Computed values

Crystal & Space group & Case & Theory & Result & measured \\
\hline
orthorhombic zirconium niobium titanium silicide (ZrNbTi2Si4) & Pmm2 & external pressure of 2.5 GPa & r2SCAN & mean density of states in a window of roughly ±0.2 eV centred on E_F 0.507 states/eV per atom & - \\
hexagonal palladium selenide (PdSe2) & P6_3/mmc & - & rVV10 & crystal density 6.687 g/cm^3; average nearest-neighbor distance 2.603 angstrom; a-axis length 3.686 angstrom; c 11.16 angstrom; shortest Pd nearest-neighbor distance 2.603 angstrom & PdSe2 (distorted pyrite-type orthorhombic, Pbca): density 6.77 g/cm³ \\
orthorhombic TiTa2Al9 intermetallic & Fmmm & - & r2SCAN & mean density of states in a window of roughly ±0.4 eV centred on E_F 0.248 states/eV per atom & - \\
rhombohedral ordered Mg0.2Hg0.2Zn0.6S & R3m & - & PW91 & volume per atom 22 Å³ per atom & - \\